Within rev-vdW-DF2//r²SCAN+rVV10, the etch step (*Ge)(*GeH)(*Si)SiH + H(g) → (*Ge)(*Si)SiH2 + *GeH• (H• breaking the Si-Ge dimer bond, from the Si side) on 2×1-reconstructed Si0.5Ge0.5(100) surface, one H per dimer atom (at a site where one Si atom starts bonded to H at 1.49, Si at 2.36, Ge at 2.40, Ge at 2.45 Å, 1.22 nm² cell) (remark: not checked against measurements; one random arrangement of the alloy) is found to have an E(product) − E(separated reactants) of -1.58 eV.

Within transition-state theory on r²SCAN+rVV10 with PBEsol's prefactor, a single Ru adatom at an A step (with a square microfacet) of Pt(111) (remark: this method missed its lab check on barriers; the adatom is metastable, as it's lower once it enters or rearranges the surface; the slab's magnetism may be an artefact) is found to have a hop-over (roll-over) step-descent rate per path at 25 °C of 1900 s⁻¹, a hop-over (roll-over) step-descent rate per path at 100 °C of 130000 s⁻¹, a hop-over (roll-over) step-descent rate per path at 250 °C of 1.7e+07 s⁻¹ and a hop-over (roll-over) step-descent rate per path at 400 °C of 2.4e+08 s⁻¹.

Within r²SCAN-D4//ωB97X-D3(BJ), the gas-phase dissociative ionization e⁻ + ZnEt(OSiH3) → ZnEt⁺ + SiH3O + 2 e⁻ (remark: not checked against measurements) is found to have a thermodynamic threshold energy at 0 K of 11.52 eV.

the gas-phase ion-pair formation e⁻ + Si2H5Cl → SiH2Cl⁻ + SiH3⁺ + e⁻ (parent molecule: chlorodisilane) was studied in ωB97M-V//ωB97X-D3(BJ) (remark: not checked against measurements), where its thermodynamic threshold energy at 0 K equals 9.33 eV.

The reaction O-[C5H13O2Si]* + RuCp2 → O-Ru(C5H5)* + [C5H13O2Si]C5H5 (RuCp2 = bis(cyclopentadienyl)ruthenium) at a full inhibitor layer of trimethoxy(propyl)silane (bound by Si(nPr)(OMe)3 + H* → SiC5H13O2* + CH4O; 2.8 per nm²) on non-crystalline SiO2 with 4.1 surface OH groups per square nanometer (1.45 nm² cell, gas at 10 Pa) was studied in transition-state theory on ωB97M-V//r²SCAN+rVV10 (remark: not checked against measurements; from a constrained structure, not a true saddle; one patch of a glass that a learned potential made; the final products' energy is unknown; the slab has a lower form; with estimated vibrations), where its common logarithm of the net per-site reaction rate in s⁻¹ at 150 °C, competition from other reactions ignored equals -57.7, its common logarithm of the net per-site reaction rate in s⁻¹ at 250 °C, competition from other reactions ignored equals -46.9 and its common logarithm of the net per-site reaction rate in s⁻¹ at 350 °C, competition from other reactions ignored equals -39.5.

The band of the bend of OH bonded to two Hf (the lower in wavenumber of 2 such; one mode per cell) at the reacting site before the step O-H* + SiMe2(NMe2)2 → O-SiMe2(NMe2)* + HNMe2 on hydroxylated m-HfO2(-111) with 2.3 terminal and 2.3 bridging OH groups per nm² (1.3 nm² cell) was studied in r²SCAN+rVV10 (remark: not checked against measurements), where its IIR per cell (E ⊥ surface) equals 35 km/mol.

Within RPBE-D3//r²SCAN+rVV10, H2O adsorbed on Si(111), with one CH3 on each top Si atom (coverage 0.87 per nm², intact) (remark: not checked against measurements) is found to have an energy of adsorption, negative when adsorption is favorable of -0.12 eV.

gaseous TaOBr2 (name: dibromooxotantalum) was studied in ωB97M-V//ωB97X-D3(BJ) (remark: not checked against measurements), where its vertical ionization energy equals 8.98 eV, its adiabatic IE equals 8.56 eV, its EA (vertical) equals 1.93 eV, its EA (adiabatic) equals 1.99 eV and its vertical detachment energy of the anion equals 2.10 eV.

Within optB88-vdW//rev-vdW-DF2, the reaction BH2Cl* → BH2* + Cl* on Ni(111) (remark: not checked against measurements) is found to have an energy change of the surface reaction, each species adsorbed on its own of -0.35 eV.

the gas-phase dissociative ionization e⁻ + GeMe(SiH3) → GeMe⁺ + SiH3 + 2 e⁻ was studied in B2GP-PLYP-D3(BJ)//ωB97X-D3(BJ) (remark: not checked against measurements), where its thermodynamic threshold energy at 0 K equals 9.35 eV.

Within HSE06 (partly with r²SCAN force constants) + T-matrix and Boltzmann transport, Al-site W in Al1 N1 (charge +3, no free-carrier scattering, averaged over directions) (remark: the same calculation in r2SCAN missed its lab check on dopants that give free carriers; the defect's scattering is probably a little low) is found to have a lattice contribution to the thermal conductivity at 300 K with 1 × 10¹⁷ defects per cm³ of 337 W/(m·K), a κph (T = 300 K, n_def = 1 × 10¹⁸ cm⁻³) of 314 W/(m·K), a 300 K lattice thermal conductivity at a defect density of 1E19 cm-3 of 224 W/(m·K) and a lattice heat conductivity for 1 × 10²⁰ defects per cubic centimetre at 300 K of 86.9 W/(m·K).

Within rev-vdW-DF2, AlCl adsorbed on Mo(110) (1.12 nm² cell) (remark: at best metastable in rev-vdW-DF2; lies above a mixture of thinner and denser layers in rev-vdW-DF2) is found to have a work function at a coverage of 5.3 per nm² of 5.09 eV and a q_Bader per adsorbate (average, 5.3 nm⁻²) of 0.32 e.